First-principles data

GGA-PBEsol gives tetragonal Ta2MoGa in P4/mmm a c33 of 321.4 GPa, a c44 of 106.7 GPa, a direction-averaged Drude plasma frequency of 4.620 eV, a ħω_p,ab of 4.854 eV, an ω_p ∥ c of 4.111 eV and a ρ × λ (directional average) of 10.64 10⁻¹⁶ Ω m². HSE06 predicts that tetragonal CaPdAlSi2 in I-4m2 has a c33 of 214.8 GPa, a c44 of 63.09 GPa, a Poisson's ratio (Voigt–Reuss–Hill average) of 0.269, a polycrystalline longitudinal elastic wave velocity v_l of 6.307 km/s, a polycrystalline transverse sound velocity of 3.546 km/s and a Debye temperature from elastic constants of 451.9 K. WC predicts that tetragonal Mg4ZnSe5 in I4/m has a c33 of 134.8 GPa, a c44 of 41.93 GPa, a Poisson's ratio (Voigt–Reuss–Hill average) of 0.229, a polycrystalline longitudinal elastic wave velocity v_l of 5.263 km/s, a polycrystalline transverse sound velocity of 3.120 km/s and a Debye temperature from elastic constants of 376.8 K. GGA-PBEsol gives tetragonal SrZnPt2Sn in I-4m2 a c33 of 154.8 GPa, a c44 of 29.60 GPa, a direction-averaged Drude plasma frequency of 5.634 eV, a ħω_p,ab of 5.936 eV, an ω_p ∥ c of 4.975 eV and a ρ × λ (directional average) of 12.04 10⁻¹⁶ Ω m². vdW-DF3-opt2 predicts that tetragonal V2Te in P4/nmm has a c33 of 82.35 GPa, a c44 of 11.90 GPa and a Poisson's ratio (Voigt–Reuss–Hill average) of 0.324. GGA-PBEsol predicts that tetragonal V2NiSi2 in P4/mbm has a c33 of 254.1 GPa, a c44 of 154.5 GPa, a Poisson's ratio (Voigt–Reuss–Hill average) of 0.258, a polycrystalline longitudinal elastic wave velocity v_l of 7.762 km/s, a polycrystalline transverse sound velocity of 4.432 km/s and a Debye temperature from elastic constants of 634.9 K. HSE06 gives rhombohedral Sc4PdNi2Cu in R-3m a c33 of 170.4 GPa, a c44 of 51.58 GPa, a Poisson's ratio (Voigt–Reuss–Hill average) of 0.308, a polycrystalline longitudinal elastic wave velocity v_l of 5.434 km/s, a polycrystalline transverse sound velocity of 2.865 km/s and a Debye temperature from elastic constants of 373.2 K. GGA-PBEsol predicts that tetragonal BaPdAlSi2 in I4mm has a c33 of 139.5 GPa, a c44 of 54.19 GPa, a Poisson's ratio (Voigt–Reuss–Hill average) of 0.260, a polycrystalline longitudinal elastic wave velocity v_l of 5.178 km/s, a polycrystalline transverse sound velocity of 2.947 km/s and a Debye temperature from elastic constants of 358.5 K.